* AlCl3 adsorbed on α-cristobalite SiO2(101) with 4.9 single silanols per nm², coverage 0.61 per nm², intact: rev-vdW-DF2//r²SCAN+rVV10 (remark: the same calculation in r2SCAN+rVV10 missed its lab check; counts from the monomer, though the vapour can be largely dimers) adsorption energy (negative if bound) -1.52 eV
* HCHO/Si(100)-(2×1)-H (one H bonded to each dimer atom), molecularly adsorbed at 0.85 per nm²: ωB97M-V//r²SCAN+rVV10 (remark: not checked against measurements; at best metastable, as a reacted form is lower in r2SCAN+rVV10) adsorption energy (negative if bound) -0.30 eV
* thiophene adsorbed on hydroxylated monoclinic HfO2(-111), with 2.3 terminal OH and 2.3 bridging OH per nm², coverage 0.76 per nm², intact: r²SCAN+rVV10 (remark: not checked against measurements) adsorption energy (negative if bound) -0.87 eV
* Ir(acac)3 adsorbed on Ir(111) precovered with 7.4 Si per nm², 1.61 nm² cell, acac: acetylacetonate: rev-vdW-DF2 (remark: this method missed its lab check on clean surfaces) adsorption energy (negative if bound) -2.14 eV, change in adsorption energy from the clean surface (positive if weaker) 0.09 eV